DFT results

Compound; Space group; Case; Method; Remark; Result
Li8Pb3; R-3m; r2SCAN structure; LAK + Boltzmann transport with a constant relaxation time; "the same calculation in r2SCAN missed its lab check on Hall coefficients for a constant mean free path; so anisotropic that a polycrystal's value can lie far from the mean"; "ordinary weak-field Hall coefficient at 295 K (negative if electron-like) (field along a) -1.22 ×10⁻¹⁰ m³/C; ordinary weak-field Hall coefficient at 295 K (negative if electron-like) (field along c) 3.15 ×10⁻¹⁰ m³/C; ordinary weak-field Hall coefficient at 295 K (negative if electron-like) (averaged over directions) 0.237 ×10⁻¹⁰ m³/C"
bilayer of α-In2Se3-type In2S3 (fourfold side down) sliding from AbBcA BcCaB to AbBcA CaAbC stacking; -; stacking sequence read from the bottom up, capital letters denote anions; rev-vdW-DF2; "not checked against measurements; rough, as the gap is nearly or fully closed; a layer's own planes slip at some shifts, so it may keep its form only by symmetry"; "change in the electrostatic potential step (vacuum above minus below) 4.8 mV; switchable 2D polarization (half the magnitude of the change in the vertical dipole per area) 0.021 pC/m"
gas-phase dissociative electron attachment e⁻ + AlCl2(OEt) → AlCl2 + OEt⁻; -; -; B2GP-PLYP-D3(BJ)//ωB97X-D3(BJ); not checked against measurements; thermochemical threshold energy at 0 K 3.25 eV
decomposition of adsorbed SiI2N(C(CH3)(NCH(CH3)2))(CH(CH3)2) to adsorbed SiIN(C(CH3)(NCH(CH3)2))(CH(CH3)2) and an adsorbed iodine atom on the silicon-terminated (111) surface of CoSi2; -; -; harmonic transition-state theory on RPBE//rev-vdW-DF2; -; "log10 of the forward rate constant in s⁻¹ (200 °C) 12.3; log10 of the forward rate constant in s⁻¹ (300 °C) 12.4; log10 of the forward rate constant in s⁻¹ (400 °C) 12.5; log10 of the backward rate constant in s⁻¹ (300 °C, per site at unit coverages) 4.8"